Simulation summary

formula & symmetry & case & functional & remark & A_iso(²⁹Si) [MHz] & anisotropic part b of the silicon-29 hyperfine interaction (where A∥ = a + 2b) [MHz] \\
\hline
diamond cubic Si & Fd-3m & interstitial C next to interstitial O, charge +1, spin 1/2, about Cs symmetry, nucleus: Si with 1 C at 1.81 Å and 3 Si at 2.34 to 2.39 Å, 1.81 Å from the atom with the most spin & r2SCAN on HSE06 geometries & sensitive to the k-mesh; rough, as it's sensitive to the k-mesh; the isotropic part lacks core polarization & 25.5 & -1.56 \\